Calculations on an O atom (bonded to 3 In and 1 Zn; 2.70 Å from the defect) at an O vacancy with one H 2.5 Å away (charge -1; as H on metal; the missing O was bonded to 2 In and 2 Zn; the metals nearest to the vacant site are In at 1.6 Å, In at 1.9 Å, In at 2.5 Å, Zn at 2.5 Å and Zn at 2.8 Å) in amorphous indium gallium zinc oxide with an atomic ratio of In:Ga:Zn = 5:1:6 with r2SCAN (remark: not checked against measurements; a learned potential made the glass; it may ionize in a larger cell; metals trap two of the electrons, and in HSE06 such forms are almost never as stable as charge +1; includes a lasting rearrangement of the glass; without the cell's charged background, about 0.2 eV higher per unit of positive charge; with the core hole its sign may differ) yield an initial-state O 1s binding energy relative to the average for oxygen in the defect-free film of -0.41 eV and an O 1s binding energy shift in the initial-state approximation, relative to the same atom without the defect of -0.12 eV.
Calculations on an O atom (bonded to 1 Ga and 3 Zn; 2.92 Å from the defect) at an O vacancy holding one H (charge -1; as H on metal; the missing O was bonded to 2 Ga and 2 Zn; nearest metals Zn at 1.6 Å, Ga at 1.8 Å, Ga at 2.1 Å, Zn at 2.2 Å and Ga at 3.2 Å) in amorphous Ga-Zn-O with Ga:Zn = 5:1 with r2SCAN (remark: not checked against measurements; a learned potential made the glass; metals trap two of the electrons; without the cell's charged background, about 0.2 eV higher per unit of positive charge; with the core hole its sign may differ) yield an initial-state O 1s binding energy relative to the average for oxygen in the defect-free film of -0.36 eV and an O 1s binding energy shift in the initial-state approximation, relative to the same atom without the defect of 0.09 eV.
Calculations on an O atom (bonded to 2 In and 2 Zn; 2.48 Å from the defect) at an O vacancy holding two H (charge 0; as two H on metals; the missing O was bonded to 1 In and 3 Zn; nearest metals Zn at 1.8 Å, In at 1.9 Å, Zn at 2.0 Å, Zn at 3.2 Å and Zn at 3.2 Å) in low-density amorphous structure of InGaZnO4 at 4.75 grams per cubic centimetre with r2SCAN (remark: not checked against measurements; a learned potential made the glass; includes a lasting rearrangement of the glass; with the core hole its sign may differ) yield an initial-state O 1s binding energy relative to the average for oxygen in the defect-free film of 0.12 eV and an O 1s binding energy shift in the initial-state approximation, relative to the same atom without the defect of 0.33 eV.
With r2SCAN, we obtain for an O atom (bonded to 2 Ga and 1 Zn; 3.67 Å from the defect) at interstitial H (charge -1; as a hydroxyl; nearest metals Zn at 2.3 Å, Zn at 2.5 Å, Zn at 2.6 Å, Zn at 2.6 Å and Ga at 2.8 Å) in amorphous Ga-Zn-O with Ga:Zn = 1:1 (remark: not checked against measurements; a learned potential made the glass; metals trap two of the electrons; without the cell's charged background, about 0.2 eV higher per unit of positive charge; with the core hole its sign may differ) an initial-state O 1s binding energy relative to the average for oxygen in the defect-free film of 0.32 eV and an O 1s binding energy shift in the initial-state approximation, relative to the same atom without the defect of 0.03 eV.
Calculations on an O atom (bonded to 3 Ga; 3.24 Å from the defect) at an O vacancy (charge 0; the missing O was bonded to 1 In, 1 Ga and 1 Zn; nearest metals Ga at 1.5 Å, In at 1.6 Å, Zn at 2.2 Å, Ga at 3.3 Å and Ga at 3.6 Å) in amorphous indium gallium zinc oxide with an atomic ratio of In:Ga:Zn = 1:4:1 with r2SCAN (remark: not checked against measurements; a learned potential made the glass; with the core hole its sign may differ) yield an initial-state O 1s binding energy relative to the average for oxygen in the defect-free film of 0.11 eV and an O 1s binding energy shift in the initial-state approximation, relative to the same atom without the defect of 0.12 eV.
Calculations on an O atom (bonded to 2 Ga and 1 Zn; 3.09 Å from the defect) at an O vacancy (charge +2; the missing O was bonded to 3 In; nearest metals In at 2.2 Å, In at 2.4 Å, In at 2.7 Å, Ga at 2.8 Å and Zn at 3.3 Å) in amorphous indium gallium zinc oxide with an atomic ratio of In:Ga:Zn = 2:3:1 with r2SCAN (remark: not checked against measurements; a learned potential made the glass; without the cell's charged background, about 0.2 eV higher per unit of positive charge; with the core hole its sign may differ) yield an initial-state O 1s binding energy relative to the average for oxygen in the defect-free film of 0.09 eV and an O 1s binding energy shift in the initial-state approximation, relative to the same atom without the defect of 0.61 eV.
Calculations on an O atom (bonded to 3 Ga; 2.86 Å from the defect) (the higher in shift of 2 such) at interstitial H (charge +1; as a hydroxyl; nearest metals Ga at 2.3 Å, Ga at 2.4 Å, Ga at 2.4 Å, Ga at 2.5 Å and Ga at 2.9 Å) in am-Ga2O3 with r2SCAN (remark: not checked against measurements; a learned potential made the glass; without the cell's charged background, about 0.2 eV higher per unit of positive charge; with the core hole its sign may differ) yield an initial-state O 1s binding energy relative to the average for oxygen in the defect-free film of 0.36 eV and an O 1s binding energy shift in the initial-state approximation, relative to the same atom without the defect of 0.63 eV.
Calculations on an O atom (bonded to 4 In; 3.61 Å from the defect) at interstitial H (charge -1; as a hydroxyl; nearest metals Ga at 2.4 Å, Ga at 2.5 Å, Zn at 2.5 Å, In at 2.7 Å and In at 2.7 Å) in amorphous indium gallium zinc oxide with an atomic ratio of In:Ga:Zn = 3:2:1 with r2SCAN (remark: not checked against measurements; a learned potential made the glass; it may ionize in a larger cell; metals trap two of the electrons, and in HSE06 such forms are almost never as stable as charge +1; without the cell's charged background, about 0.2 eV higher per unit of positive charge; with the core hole its sign may differ) yield an initial-state O 1s binding energy relative to the average for oxygen in the defect-free film of -0.33 eV and an O 1s binding energy shift in the initial-state approximation, relative to the same atom without the defect of -0.15 eV.
Calculations on an O atom (bonded to 2 In and 2 Zn; 2.77 Å from the defect) at an O vacancy (charge +2; the missing O was bonded to 2 In and 2 Zn; nearest metals Zn at 2.2 Å, In at 2.5 Å, Zn at 2.6 Å, In at 2.6 Å and Zn at 3.3 Å) in amorphous In-Zn-O with In:Zn = 1:2 with r2SCAN (remark: not checked against measurements; a learned potential made the glass; without the cell's charged background, about 0.2 eV higher per unit of positive charge; with the core hole its sign may differ) yield an initial-state O 1s binding energy relative to the average for oxygen in the defect-free film of 0.28 eV and an O 1s binding energy shift in the initial-state approximation, relative to the same atom without the defect of 0.14 eV.
Calculations on an O atom (bonded to 3 In and 1 Zn; 3.71 Å from the defect) at interstitial H (charge -1; as H on metal; nearest metals In at 1.9 Å, In at 2.0 Å, In at 2.8 Å, Zn at 3.0 Å and In at 3.2 Å) in amorphous In-Zn-O with In:Zn = 5:1 with r2SCAN (remark: not checked against measurements; a learned potential made the glass; usually not the lowest form at this charge; includes a lasting rearrangement of the glass; without the cell's charged background, about 0.2 eV higher per unit of positive charge; with the core hole its sign may differ) yield an initial-state O 1s binding energy relative to the average for oxygen in the defect-free film of -0.25 eV and an O 1s binding energy shift in the initial-state approximation, relative to the same atom without the defect of 0.00 eV.
Calculations on an O atom (neighbours Zn at 1.88 Å (which has 4 O), Zn at 1.95 Å (4 O), Zn at 1.96 Å (4 O)) in amorphous In-Zn-O with In:Zn = 1:3 (no defects, quench #5) with r2SCAN (remark: not checked against measurements; a learned potential made the glass) yield an initial-state O 1s binding energy relative to the average for oxygen in the defect-free film of -0.25 eV.
Calculations on an O atom (bonded to 1 In and 2 Ga; 3.06 Å from the defect) at interstitial H (charge -1; as H on metal; nearest metals Ga at 1.5 Å, Ga at 2.7 Å, Ga at 2.9 Å, In at 3.2 Å and Ga at 3.3 Å) in amorphous In-Ga-O with In:Ga = 1:5 with r2SCAN (remark: not checked against measurements; a learned potential made the glass; usually not the lowest form at this charge; includes a lasting rearrangement of the glass; without the cell's charged background, about 0.2 eV higher per unit of positive charge; with the core hole its sign may differ) yield an initial-state O 1s binding energy relative to the average for oxygen in the defect-free film of 0.23 eV and an O 1s binding energy shift in the initial-state approximation, relative to the same atom without the defect of 0.41 eV.
Calculations on an O atom (bonded to 3 In; 3.09 Å from the defect) at an O vacancy holding one H (charge +1; as H on metal; the missing O was bonded to 4 In; nearest metals In at 2.1 Å, In at 2.2 Å, In at 2.4 Å, In at 2.8 Å and Zn at 3.7 Å) in amorphous In-Zn-O with In:Zn = 2:1 with r2SCAN (remark: not checked against measurements; a learned potential made the glass; the structure isn't a minimum in HSE06; without the cell's charged background, about 0.2 eV higher per unit of positive charge; with the core hole its sign may differ) yield an initial-state O 1s binding energy relative to the average for oxygen in the defect-free film of 0.35 eV and an O 1s binding energy shift in the initial-state approximation, relative to the same atom without the defect of 0.18 eV.
With r2SCAN, we obtain for an O atom (bonded to 2 Ga and 2 Zn; 3.50 Å from the defect) at interstitial H (charge +1; as a hydroxyl; nearest metals Zn at 2.2 Å, Zn at 2.4 Å, In at 2.6 Å, Zn at 2.6 Å and Ga at 2.9 Å) in amorphous indium gallium zinc oxide with an atomic ratio of In:Ga:Zn = 1:3:2 (remark: not checked against measurements; a learned potential made the glass; without the cell's charged background, about 0.2 eV higher per unit of positive charge; with the core hole its sign may differ) an initial-state O 1s binding energy relative to the average for oxygen in the defect-free film of 0.22 eV and an O 1s binding energy shift in the initial-state approximation, relative to the same atom without the defect of 0.21 eV.
With r2SCAN, we obtain for an O atom (neighbours Ga at 1.85 Å (which has 4 O), Ga at 1.92 Å (4 O), Ga at 2.00 Å (4 O); 2.51 Å from the defect) at interstitial H (charge -1; as H on metal; nearest metals Zn at 1.7 Å, Ga at 1.8 Å, Ga at 2.7 Å, Zn at 2.8 Å and Zn at 3.0 Å) in amorphous Ga-Zn-O with Ga:Zn = 1:2 (remark: not checked against measurements; a learned potential made the glass; usually not the lowest form at this charge; includes a lasting rearrangement of the glass; without the cell's charged background, about 0.2 eV higher per unit of positive charge; with the core hole its sign may differ) an initial-state O 1s binding energy relative to the average for oxygen in the defect-free film of 0.53 eV and an O 1s binding energy shift in the initial-state approximation, relative to the same atom without the defect of -0.27 eV.
Calculations on an O atom (bonded to 2 Ga and 1 Zn; 2.91 Å from the defect) at an O vacancy holding one H (charge +1; as H on metal; the missing O was bonded to 1 In and 2 Ga; nearest metals Ga at 1.8 Å, Ga at 2.2 Å, In at 3.3 Å, In at 3.4 Å and Ga at 3.5 Å) in amorphous In-Ga-Zn oxide (In:Ga:Zn = 1:2:1) with r2SCAN (remark: not checked against measurements; a learned potential made the glass; without the cell's charged background, about 0.2 eV higher per unit of positive charge; with the core hole its sign may differ) yield an initial-state O 1s binding energy relative to the average for oxygen in the defect-free film of -0.30 eV and an O 1s binding energy shift in the initial-state approximation, relative to the same atom without the defect of 0.04 eV.
With r2SCAN, we obtain for an O atom (bonded to 1 In and 2 Ga; 3.29 Å from the defect) at interstitial H (charge -1; as a hydroxyl; nearest metals Ga at 2.4 Å, Ga at 2.4 Å, Ga at 2.5 Å, Ga at 2.7 Å and In at 2.9 Å) in amorphous In-Ga-O with In:Ga = 1:2 (remark: not checked against measurements; a learned potential made the glass; metals trap two of the electrons, and in HSE06 such forms are almost never as stable as charge +1; includes a lasting rearrangement of the glass; without the cell's charged background, about 0.2 eV higher per unit of positive charge; with the core hole its sign may differ) an initial-state O 1s binding energy relative to the average for oxygen in the defect-free film of 0.10 eV and an O 1s binding energy shift in the initial-state approximation, relative to the same atom without the defect of -0.04 eV.
Calculations on an O atom (bonded to 1 In and 2 Ga; 2.47 Å from the defect) at interstitial H (charge -1; as a hydroxyl; nearest metals Ga at 2.4 Å, In at 2.5 Å, In at 2.6 Å, Ga at 3.1 Å and In at 3.2 Å) in amorphous In-Ga-O with In:Ga = 1:1 with r2SCAN (remark: not checked against measurements; a learned potential made the glass; metals trap two of the electrons, and in HSE06 such forms are almost never as stable as charge +1; includes a lasting rearrangement of the glass; without the cell's charged background, about 0.2 eV higher per unit of positive charge; with the core hole its sign may differ) yield an initial-state O 1s binding energy relative to the average for oxygen in the defect-free film of 0.12 eV and an O 1s binding energy shift in the initial-state approximation, relative to the same atom without the defect of -0.23 eV.
With r2SCAN, we obtain for an O atom (of a hydroxyl; neighbours Ga at 1.84 Å (which has 4 O), Zn at 2.00 Å (4 O); H at 0.973 Å; 0.97 Å from the defect) at interstitial H (charge +1; as a hydroxyl; nearest metals Ga at 2.5 Å, Zn at 2.6 Å, Ga at 3.2 Å, Zn at 3.3 Å and Ga at 3.3 Å) in amorphous Ga-Zn-O with Ga:Zn = 2:1 (remark: not checked against measurements; a learned potential made the glass; includes a lasting rearrangement of the glass; without the cell's charged background, about 0.2 eV higher per unit of positive charge; with the core hole its sign may differ) an initial-state O 1s binding energy relative to the average for oxygen in the defect-free film of 0.76 eV and an O 1s binding energy shift in the initial-state approximation, relative to the same atom without the defect of 0.41 eV.
With r2SCAN, we obtain for an O atom (bonded to 2 In and 2 Zn; 2.50 Å from the defect) at an O vacancy (charge +2; the missing O was bonded to 4 Zn; nearest metals Zn at 2.0 Å, Zn at 2.1 Å, Zn at 2.3 Å, Zn at 2.5 Å and Zn at 3.3 Å) in amorphous In-Zn oxide (In:Zn = 1:5) (remark: not checked against measurements; a learned potential made the glass; includes a lasting rearrangement of the glass; without the cell's charged background, about 0.2 eV higher per unit of positive charge; with the core hole its sign may differ) an initial-state O 1s binding energy relative to the average for oxygen in the defect-free film of 0.47 eV and an O 1s binding energy shift in the initial-state approximation, relative to the same atom without the defect of 0.29 eV.
With r2SCAN, we obtain for an O atom (bonded to 2 In and 1 Ga; 3.06 Å from the defect) at an O vacancy with one H 3.7 Å away (charge -1; as H on metal; the missing O was bonded to 4 In; the metals nearest to the vacant site are Ga at 1.7 Å, In at 1.7 Å, In at 1.8 Å, In at 3.2 Å and Zn at 3.6 Å) in amorphous indium gallium zinc oxide with an atomic ratio of In:Ga:Zn = 4:1:1 (remark: not checked against measurements; a learned potential made the glass; it may ionize in a larger cell; metals trap two of the electrons, and in HSE06 such forms are almost never as stable as charge +1; without the cell's charged background, about 0.2 eV higher per unit of positive charge; with the core hole its sign may differ) an initial-state O 1s binding energy relative to the average for oxygen in the defect-free film of -0.26 eV and an O 1s binding energy shift in the initial-state approximation, relative to the same atom without the defect of -0.24 eV.
Calculations on an O atom (of a hydroxyl; neighbours In at 2.19 Å (which has 6 O), In at 2.32 Å (5 O), In at 2.41 Å (6 O); H at 0.985 Å; 0.98 Å from the defect) at two interstitial H from a split H2 (charge 0; as one H on metal and a hydroxyl; the metals nearest to either H are Zn at 1.7 Å, Zn at 2.0 Å, In at 2.5 Å, In at 2.6 Å and In at 2.6 Å) in amorphous indium gallium zinc oxide with an atomic ratio of In:Ga:Zn = 5:1:3 with r2SCAN (remark: not checked against measurements; a learned potential made the glass; with the core hole its sign may differ) yield an initial-state O 1s binding energy relative to the average for oxygen in the defect-free film of 0.97 eV and an O 1s binding energy shift in the initial-state approximation, relative to the same atom without the defect of 1.05 eV.
With r2SCAN, we obtain for an O atom (bonded to 4 Zn; 3.94 Å from the defect) at interstitial H (charge +1; as a hydroxyl; nearest metals Zn at 2.4 Å, In at 2.6 Å, In at 2.7 Å, Zn at 2.9 Å and Zn at 3.0 Å) in amorphous indium gallium zinc oxide with an atomic ratio of In:Ga:Zn = 1:1:2 (remark: not checked against measurements; a learned potential made the glass; without the cell's charged background, about 0.2 eV higher per unit of positive charge; with the core hole its sign may differ) an initial-state O 1s binding energy relative to the average for oxygen in the defect-free film of -0.52 eV and an O 1s binding energy shift in the initial-state approximation, relative to the same atom without the defect of 0.06 eV.
With r2SCAN, we obtain for an O atom (bonded to 4 Zn; 3.83 Å from the defect) at interstitial H (charge -1; as a hydroxyl; nearest metals Zn at 2.3 Å, Zn at 2.5 Å, Zn at 2.8 Å, Zn at 3.0 Å and Zn at 3.4 Å) in amorphous Ga-Zn-O with Ga:Zn = 1:5 (remark: not checked against measurements; a learned potential made the glass; metals trap two of the electrons, and in HSE06 such forms are almost never as stable as charge +1; includes a lasting rearrangement of the glass; without the cell's charged background, about 0.2 eV higher per unit of positive charge; with the core hole its sign may differ) an initial-state O 1s binding energy relative to the average for oxygen in the defect-free film of 0.15 eV and an O 1s binding energy shift in the initial-state approximation, relative to the same atom without the defect of -0.19 eV.